DFT results

## Sr4RuMnO8 in Cmmm, orthorhombic
DFT-PBEsol results
remark: not the ground state
D(E) averaged from about 0.4 eV below to about 0.4 eV above EF: 0.315 states/eV per atom
spin polarization around the Fermi energy: -49.84 %
largest atomic spin magnetic moment: 2.416 Bohr magnetons

## In3Al5PAs7 in Pm, neutral In vacancy (site 2 of 3), 32-atom cell
DFT-r2SCAN results
mean outward NN displacement Δr around the defect: -0.119 Å
maximum atomic displacement in the host lattice: 0.197 Å

## NaIrPb2O6 in R3, rhombohedral, vanadium incorporated on the Pb sublattice (site 1 of 2), 1/6 substitution
r2SCAN+SOC results
D(E) averaged from about 0.4 eV below to about 0.4 eV above EF: 0.364 states/eV per atom

## La3FeAl3Si2 in P31m, trigonal, Ge_Si defect, 1/6 substitution
r2SCAN+rVV10 results
remark: doubtful: it includes the strain energy of another functional's geometry
substitution energy E_sub: -0.37 eV

## full-Heusler Sr2AuBi, (110) face, 13.9 Å thin film
HSE12s results
remark: doubtful: it includes the strain energy of another functional's geometry
γ_surf: 0.52 J m-2

## FeBiO4 in I41md, tetragonal, (110) face, 9.7 Å thin film
DFT-HSE06 results
E_vac − E_VBM: 6.57 eV

## PtSSe in R-3m
r2SCAN+rVV10 results
calculated Eg: 0.45 eV

## Ag2Te2S in C2/m, monoclinic, (010) face, 6.4 Å thin film
DFT-HSE06 results
calculated Eg: 0.00 eV

## VFe2SnPb2 in Amm2, orthorhombic
DFT-r2SCAN results
heat of formation: 0.20 eV per atom

## Y5AgSe3S in Cm
DFT-PBEsol results
atomic volume: 22.8 Å³/atom

## Pb4Sn4Se2SbTe5 in Cm, monoclinic, two widely spaced dopants
SCAN+rVV10 results
remark: doubtful: it includes the strain energy of another functional's geometry
pair interaction energy (negative = attractive): 0.060 eV

## Rb2KOCl in Cmcm, (100) surface, 8.2 Å film
DFT-HSE06 results
calculated Eg: 1.24 eV

## YPd5Ga in P4/mmm, tetragonal, Sn_Ga defect, 1/4 substitution
DFT-PBEsol results
substitution energy E_sub: 0.06 eV

## MoCo3Ni4 in I4/mmm, tetragonal, (100) face, 3.5 Å thin film
DFT-PBEsol results
remark: doubtful
work function: 4.90 eV

## Ir2In3, (0001)-oriented film, approximately 11 Å thick
DFT-r2SCAN results
work function: 4.48 eV

## Ni2Ag2In5Bi in P3m1, trigonal, (11-20) face, 9.0 Å thin film
DFT-PBEsol results
γ_surf: 0.61 J m-2

## Al2Te2ClBr in Cm, monoclinic, neutral V_Al defect (next to 1 Br), 36-atom simulation cell, with respect to the elemental phases
r2SCAN+D3(BJ) results
remark: doubtful
formation energy E_f: 3.53 eV

## TaNb7 in I4/mmm, tetragonal, (100) face, 11.6 Å thin film
MACE-MPA-0 (machine-learned potential) results
γ_surf: 2.07 J m-2

## A15 V3Ge, As_V defect, 1/24 substitution
DFT-r2SCAN results
D(E) averaged from about 0.4 eV below to about 0.4 eV above EF: 0.916 states/eV per atom

## Pd2Te in I4/mmm, tetragonal, (001) face, 16.5 Å thin film
DFT-PBEsol results
γ_surf: 1.37 J m-2

## Na2PdS2 in Cmc21, Cd substituting for Na (7-fold site), 1 in 12
DFT-PBEsol results
substitution energy E_sub: 1.56 eV

## Ge2PtSe2Te2 in C2/m, monoclinic, two-dimensional crystal, number of layers: 2
DFT (LDA) results
electron affinity (EA): 5.14 eV

## MgZn2O3 in Amm2, orthorhombic, neutral V_Mg defect (site 2 of 2), 24-atom simulation cell, with respect to the elemental phases
DFT (LDA) results
remark: doubtful: it includes the strain energy of another functional's geometry
formation energy E_f: 8.57 eV

## Zn3S2Se in P-4m2, tetragonal, Bi_Se defect, 1/8 substitution
DFT-r2SCAN results
lattice parameter along the a axis: 3.876 Å
cell parameter along the c axis: 16.66 Å
mean distance between the dopant and its 4 nearest neighbours: 2.617 Å
volume change per atom: 1.331 %

## molybdenum (Mo), Si_Mo defect, 1/32 substitution
DFT (LDA) results
remark: doubtful: it includes the strain energy of another functional's geometry
substitution energy E_sub: -0.73 eV

## VRh in Cmmm
rev-vdW-DF2 results
remark: doubtful: it includes the strain energy of another functional's geometry
heat of formation: -0.38 eV per atom

## Mg2Pd3Sn3 in P63/mcm, hexagonal, Li_Mg defect, 1/8 substitution
HSEsol results
D(E) averaged from about 0.4 eV below to about 0.4 eV above EF: 0.274 states/eV per atom

## Rb4OBr2 in I4/mmm, tetragonal, (100) face, 8.1 Å thin film
PBEsol+D3 results
remark: doubtful: it includes the strain energy of another functional's geometry
γ_surf: 0.31 J m-2

## Ba4MnTaO8 in Cmmm, orthorhombic, neutral H_i defect, 28-atom simulation cell, with respect to the elemental phases
DFT-PBEsol results
formation energy E_f: 0.55 eV

## TaSn2S3Se3 in P3m1, Te substituting for Se (site 1 of 3), 1 in 12
r2SCAN+D3(BJ) results
substitution energy E_sub: 0.88 eV

## Y3AsS2 in Immm, orthorhombic, neutral B_i defect, 30-atom simulation cell, with respect to the elemental phases
PET-MAD-S 1.6 (machine-learned potential) results
formation energy E_f: 2.92 eV

## hexagonal delafossite ScCuO2, W_Sc defect, 1/8 substitution
DFT-PBEsol results
calculated highest occupied to lowest unoccupied eigenvalue gap: 0.344 eV